Computed values

DFT (PBE) run on cubic LaPd(100) slab [Fm3̄m, cubic] finished: surface energy σ = 0.62 J m⁻²
r2SCAN meta-GGA run on Ra2PdAg [Amm2], (001) surface finished: surface energy σ = 0.26 J m⁻²
r2SCAN meta-GGA run on tetragonal BaPdH₂(110) slab [P4/mmm, tetragonal] finished: surface energy σ = 0.38 J m⁻²
DFT (PBE) run on anyuiite (AuPb₂), (110) surface plane finished: surface energy σ = 0.37 J m⁻²
r2SCAN meta-GGA run on cubic TmPd₂In(110) slab [Fm3̄m, cubic] finished: surface energy σ = 1.17 J m⁻²
r²SCAN+rVV10 run on triclinic Na₃TaBr₂F₆(001) slab [P1̄, triclinic] finished: surface energy σ = 0.19 J m⁻²
r²SCAN+rVV10 run on half-Heusler TiRhSb [F-43m], (110) surface finished: surface energy σ = 1.92 J m⁻²
r²SCAN+rVV10 run on hexagonal CsHf₃Bi₂Sb₃(0001) slab [P6₃/mmc, hexagonal] finished: surface energy σ = 0.25 J m⁻²
r²SCAN+rVV10 run on orthorhombic PtGeP(001) slab [Pbca, orthorhombic], alternate slab termination finished: surface energy σ = 1.36 J m⁻²
DFT (PBE) run on tetragonal LaRuGe(001) slab [P4/nmm, tetragonal] finished: surface energy σ = 0.40 J m⁻²
r²SCAN+rVV10 run on LiPtInSn [F-43m], (111) surface finished: surface energy σ = 0.60 J m⁻²
DFT (PBE) run on hexagonal BaSi₂(202̄1) slab [P6/mmm, hexagonal] finished: surface energy σ = 0.47 J m⁻²
r2SCAN meta-GGA run on cubic NaCaPtSn(111) slab [F4̄3m, cubic] finished: surface energy σ = 0.46 J m⁻²
r²SCAN+rVV10 run on CsBO2 [C2], (201) surface finished: surface energy σ = 0.21 J m⁻²
r²SCAN+rVV10 run on tetragonal BaZnBiSb(103) slab [I4/mmm, tetragonal] finished: surface energy σ = 0.60 J m⁻²
r2SCAN meta-GGA run on CeMg2Si2-type BaPd₂As₂(001) slab, alternate slab termination finished: surface energy σ = 0.83 J m⁻²
r²SCAN+rVV10 run on Ce4H(NH2)3N4 [Cm], (001) surface finished: surface energy σ = 0.32 J m⁻²
r²SCAN+rVV10 run on trigonal MgCd₂I₆(0001) slab [P3̄1m, trigonal] finished: surface energy σ = 0.10 J m⁻²
r2SCAN meta-GGA run on tetragonal RhSn₂(110) slab [I4/mcm, tetragonal] finished: surface energy σ = 0.87 J m⁻²
DFT (PBE) run on Au2Bi [Fd-3m], (110) surface finished: surface energy σ = 0.64 J m⁻²
r2SCAN meta-GGA run on trigonal LiNb₂CS₂(0001) slab [P3̄m1, trigonal] finished: surface energy σ = 0.66 J m⁻²
r2SCAN meta-GGA run on δ-MoN(202̄1) slab [P6₃mc, hexagonal] finished: surface energy σ = 2.43 J m⁻²
r²SCAN+rVV10 run on Heusler Ru₂TiSn(111) slab [Fm3̄m, cubic] (remark: may be polar) finished: surface energy σ = 3.10 J m⁻²
DFT (PBE) run on orthorhombic Ba₅LaBi₃(010) slab [Fmmm, orthorhombic] finished: surface energy σ = 0.33 J m⁻²